| Formula | System | Functional | Remark | Result |
|---|---|---|---|---|
| a-SiO2 slab carrying 1.4 free OH per nm² of surface | etch step (*O)3SiF + HCl(g) → (*O)2SiClF + *OH (HCl breaking the Si-O back bond), at the Si that starts bonded to F at 1.58, O at 1.62, O at 1.64 and O at 1.66 Å, whose 1.66 Å bond breaks, 1.45 nm² cell | HSE06-D3(BJ)//r2SCAN+rVV10 | one patch of a glass that a learned potential made; one site of one small amorphous model; the surface is metastable, as it has a lower form | calculated band gap of the thin slab before the reaction step, including surface states 6.88 eV; highest occupied level of the slab relative to the vacuum level before reaction -8.99 eV; slab conduction band minimum (CBM) including surface states, relative to vacuum, before reaction -2.11 eV; calculated electronic gap of the thin slab model at the TS geometry, counting surface states 5.87 eV; calculated thin-slab band gap including surface states with the products adsorbed 7.14 eV |
| a-Si3N4 with 4.3 NH2/nm² and 4.3 NH/nm² | etch step (*N)3Si(NH2) + HF(g) → (*N)3SiF + NH3(g) (HF replacing NH2), at the Si that starts bonded to N at 1.73, N at 1.73, N at 1.79 and N at 1.79 Å, whose 1.73 Å bond breaks, 1.16 nm² cell | HSE06-D3(BJ)//r2SCAN+rVV10 | its edge-sharing tetrahedra may be unusually reactive; one patch of a glass that a learned potential made; one site of one small amorphous model; the surface is metastable, as it has a lower form | calculated band gap Eg of the thin slab after reaction (surface states included, any gas-phase product removed) 4.56 eV; E_HOMO of the reacted slab (E_vac = 0, any gas product removed) -5.57 eV; bottom of the slab's unoccupied states relative to vacuum at the end of the step, with any evolved gas removed -1.00 eV |
| H-covered 4H-SiC(000-1) | neutral As atom on Si's site, 0.98 nm² cell | HSE06-D3(BJ)//r2SCAN+rVV10 | a state is metallic, and so sensitive to the k-mesh; a structure isn't fully relaxed; its electronic state is in doubt; its k-points omit Γ, so the gap may be too wide | calculated gap of the thin slab with its surface states (with As in the second atomic layer) 0.00 eV |
| pristine Cu2O(111) | etch step HCl(g) → Cl (on 1 Cu) + H (on 1 O) (HCl splitting its H-Cl bond, starting over Cu and O), 1.24 nm² cell | HSE06-D3(BJ)//r2SCAN+rVV10 | the surface is metastable, as it has a lower form | calculated band gap of the thin slab before the reaction step, including surface states 2.05 eV; highest occupied level of the slab relative to the vacuum level before reaction -5.84 eV; slab conduction band minimum (CBM) including surface states, relative to vacuum, before reaction -3.79 eV; calculated thin-slab band gap including surface states with the products adsorbed 1.93 eV |
| bare GaN(10-10) | etch step CHF3(g) → CF2 (near the surface, with no covalent bond to it) + F (on 1 Ga) + H (on 1 N) (CHF3 breaking its C-F bond), 0.99 nm² cell | r2SCAN+rVV10 | - | calculated band gap of the thin slab before the reaction step, including surface states 1.92 eV; calculated electronic gap of the thin slab model at the TS geometry, counting surface states 1.85 eV; calculated thin-slab band gap including surface states with the products adsorbed 1.74 eV |
| Si(111), with one H on each top Si atom | etch step (*Si)3Si• + SF6(g) → (*Si)3SiF + SF5(g) (the dangling bond taking F from SF6), 1.15 nm² cell | HSE06-D3(BJ)//r2SCAN+rVV10 | its k-points omit Γ, so the gap may be too wide | calculated band gap of the thin slab before the reaction step, including surface states 1.49 eV; highest occupied level of the slab relative to the vacuum level before reaction -5.30 eV; slab conduction band minimum (CBM) including surface states, relative to vacuum, before reaction -3.80 eV; calculated electronic gap of the thin slab model at the TS geometry, counting surface states 1.13 eV; calculated band gap Eg of the thin slab after reaction (surface states included, any gas-phase product removed) 1.84 eV; E_HOMO of the reacted slab (E_vac = 0, any gas product removed) -5.50 eV |
| Si0.5Ge0.5(100)-(2×1), with one H on each dimer atom | etch step (*Ge)2(*SiH)GeH + Cl(g) → (*Ge)2(*SiH)Ge• + HCl(g) (Cl• taking H), 1.22 nm² cell | HSE06-D3(BJ)//r2SCAN+rVV10 | its k-points omit Γ, so the gap may be too wide; one random arrangement of the alloy | calculated band gap of the thin slab before the reaction step, including surface states 2.07 eV; highest occupied level of the slab relative to the vacuum level before reaction -5.27 eV; slab conduction band minimum (CBM) including surface states, relative to vacuum, before reaction -3.20 eV; calculated band gap Eg of the thin slab after reaction (surface states included, any gas-phase product removed) 1.23 eV; E_HOMO of the reacted slab (E_vac = 0, any gas product removed) -5.14 eV; bottom of the slab's unoccupied states relative to vacuum at the end of the step, with any evolved gas removed -3.91 eV |
| H-terminated Ge(100)-(2×1) (one H per dimer atom) | etch step (*Ge)2(*GeH)GeH + H2(g) → (*Ge)(*GeH)GeH2 + *GeH (H2 breaking the Ge-Ge back bond), 1.28 nm² cell | HSE06-D3(BJ)//r2SCAN+rVV10 | its k-points omit Γ, so the gap may be too wide | calculated band gap of the thin slab before the reaction step, including surface states 1.75 eV; highest occupied level of the slab relative to the vacuum level before reaction -5.11 eV; slab conduction band minimum (CBM) including surface states, relative to vacuum, before reaction -3.36 eV; calculated electronic gap of the thin slab model at the TS geometry, counting surface states 1.06 eV; calculated thin-slab band gap including surface states with the products adsorbed 1.78 eV |
| SiC (4H polytype, (000-1) face, H-covered) | neutral Sn atom on Si's site, 0.98 nm² cell | HSE06-D3(BJ)//r2SCAN+rVV10 | its k-points omit Γ, so the gap may be too wide | calculated gap of the thin slab with its surface states (with Sn in the sixth atomic layer) 3.71 eV; highest occupied level of the slab (with Sn in the sixth atomic layer, relative to vacuum) -4.49 eV; lowest unoccupied level of the slab (with Sn in the sixth atomic layer, relative to vacuum) -0.78 eV |
| non-crystalline Al2O3 bearing 7.2 fluorine atoms per nm² | etch step HF(g) → F (on 1 Al) + H (on 1 O) (HF splitting its H-F bond, starting over Al and O), 1.11 nm² cell | HSE06-D3(BJ)//r2SCAN+rVV10 | one patch of a glass that a learned potential made; the product has a lower form; the surface is metastable, as it has a lower form | calculated thin-slab band gap including surface states with the products adsorbed 5.68 eV |
| amorphous Si2N2O with 1.7 NH2, 3.4 OH and 3.4 NH per nm² | reaction NH2* + aniline → NHPh* + NH3 (surface group's replacement), 1.18 nm² cell | HSE06-D3(BJ)//r2SCAN+rVV10 | one patch of a glass that a learned potential made | calculated thin-slab band gap including surface states before the reaction 5.19 eV; highest occupied level of the slab relative to the vacuum level before the reaction -6.25 eV; lowest unoccupied orbital energy of the unreacted slab on the vacuum scale -1.06 eV |
| H-covered AlN(0001)-2×2 with N adatoms | neutral Y atom on Al's site, 1.00 nm² cell | HSE06-D3(BJ)//r2SCAN+rVV10 | its k-points omit Γ, so the gap may be too wide | calculated gap of the thin slab with its surface states (with Y in the third atomic layer) 5.11 eV; highest occupied level of the slab (with Y in the third atomic layer, relative to vacuum) -6.79 eV; lowest unoccupied level of the slab (with Y in the third atomic layer, relative to vacuum) -1.68 eV; calculated gap of the thin slab with its surface states (with Y in the fifth atomic layer) 5.02 eV; highest occupied level of the slab (with Y in the fifth atomic layer, relative to vacuum) -6.78 eV; lowest unoccupied level of the slab (with Y in the fifth atomic layer, relative to vacuum) -1.76 eV |
| fluorinated wurtzite ZnO(0001), with 5.6 bridging F per nm² | etch step *ZnF + HCl(g) → *ZnF-Cl + H (on 1 F) (HCl splitting its H-Cl bond), at a site with one O that starts bonded to Zn at 1.94, Zn at 2.01, Zn at 2.04 and Zn at 2.05 Å, 1.08 nm² cell | HSE06-D3(BJ)//r2SCAN+rVV10 | the polar slab has an unscreened field | calculated band gap of the thin slab before the reaction step, including surface states 2.91 eV; highest occupied level of the slab relative to the vacuum level before reaction -7.64 eV; slab conduction band minimum (CBM) including surface states, relative to vacuum, before reaction -4.73 eV; calculated thin-slab band gap including surface states with the products adsorbed 2.94 eV |
| clean Si(001)-2×1, strained by +1.5% in its plane | neutral C atom on Si's site, 2.44 nm² cell | HSE06-D3(BJ)//r2SCAN+rVV10 | its k-points omit Γ, so the gap may be too wide | calculated gap of the thin slab with its surface states (with C in the sixth atomic layer) 0.77 eV; highest occupied level of the slab (with C in the sixth atomic layer, relative to vacuum) -5.46 eV; lowest unoccupied level of the slab (with C in the sixth atomic layer, relative to vacuum) -4.69 eV; calculated gap of the thin slab with its surface states (with C in the ninth atomic layer) 0.78 eV; highest occupied level of the slab (with C in the ninth atomic layer, relative to vacuum) -5.44 eV; lowest unoccupied level of the slab (with C in the ninth atomic layer, relative to vacuum) -4.66 eV |
| pristine AlN(10-10) | etch step NF3(g) → 3 F (each on 1 Al) + N (on 1 Al and 1 N) (NF3 breaking its N-F bond), 0.93 nm² cell | HSE06-D3(BJ)//r2SCAN+rVV10 | - | calculated band gap of the thin slab before the reaction step, including surface states 3.89 eV; highest occupied level of the slab relative to the vacuum level before reaction -6.34 eV; slab conduction band minimum (CBM) including surface states, relative to vacuum, before reaction -2.45 eV; calculated thin-slab band gap including surface states with the products adsorbed 3.27 eV |
| monolayer h-BN | reaction HfCl4 → HfCl3* + Cl* (dissociative adsorption), 1.35 nm² cell | HSE06-D3(BJ)//r2SCAN+rVV10 | the saddle may be that of another motion | calculated E_gap (thin slab, incl. surface states, TS) 3.33 eV |